First-principles data

When Sc2CuAgO4 in P-6m2, no. 187 is calculated with LDA (remark: doubtful), the reciprocal of the direction-averaged inverse hole effective mass is 8.617 m_e.
When InGaSSe in P63mc is calculated with BEEF-vdW, the reciprocal of the direction-averaged inverse hole effective mass is 0.601 m_e.
We ran r2SCAN on 4H-ZnS (+5.4% [0001]/[1-100] shear strain) and found that its reciprocal of the direction-averaged inverse hole effective mass is 0.471 m_e, its strain-induced change in total energy is 5.460 meV per atom and its shearing stress is 1.642 GPa. As measured, unstrained ZnS (phase not stated) has a hole mass of 0.57 m_e (weighted average).
We ran r2SCAN on PbLaFeSnO6 in Pc (remark: not the ground state; doubtful) and found that its reciprocal of the direction-averaged inverse hole effective mass is 1.451 m_e.
We ran PBEsol on Mg5SnS4Te2 in P3m1, no. 156 and found that its reciprocal of the direction-averaged inverse hole effective mass is 0.488 m_e.
When CsHgTlCl6 in P312, no. 149 (uniaxial strain ∥ [11-20]: +3%) is calculated with r2SCAN (remark: doubtful), the reciprocal of the direction-averaged inverse hole effective mass is 7.351 m_e.
We ran r2SCAN+rVV10 on PbAg2C2O6 in P-3, no. 147 and found that its reciprocal of the direction-averaged inverse hole effective mass is 3.230 m_e.
We ran SCAN+rVV10 on trigonal Se in P3121 (remark: doubtful: it relaxed to a cell whose proportions differ from the given one's by over 8%) and found that its reciprocal of the direction-averaged inverse hole effective mass is 0.392 m_e and its median ħω of optical transitions is 3.406 eV. Experimentally, it has a hole mass of 1.4 m_e (trigonal, density-of-states).
We ran r2SCAN on Cs2CaSnO4 in P1, no. 1 (remark: doubtful) and found that its reciprocal of the direction-averaged inverse hole effective mass is 6.369 m_e.
We ran HSE06 on KCuSe in P4/nmm (remark: doubtful) and found that its reciprocal of the direction-averaged inverse hole effective mass is 0.540 m_e.
When Cd2Mg5S7 in R3m, no. 160 is calculated with r2SCAN, the reciprocal of the direction-averaged inverse hole effective mass is 0.682 m_e.
We ran PBEsol on Li2BeSiTe4 in P1, no. 1 and found that its reciprocal of the direction-averaged inverse hole effective mass is 0.602 m_e.
We ran r2SCAN+D3(BJ) on C11H8BrN3O in P-1, no. 2 (at a pressure of 1 GPa) (remark: doubtful) and found that its reciprocal of the direction-averaged inverse hole effective mass is 2.073 m_e.
When chalcopyrite AgAlS2 in I-42d, no. 122 is calculated with GLLB-SC, the reciprocal of the direction-averaged inverse hole effective mass is 0.992 m_e.
When Sn6H16O4P2 in P-1, no. 2 (+1.5% (100) biaxial strain, out-of-plane dimension fixed) is calculated with r2SCAN, the reciprocal of the direction-averaged inverse hole effective mass is 1.410 m_e.
We ran mBEEF on B2Cl3I3 in P-6, no. 174 (remark: doubtful) and found that its reciprocal of the direction-averaged inverse hole effective mass is 2.797 m_e.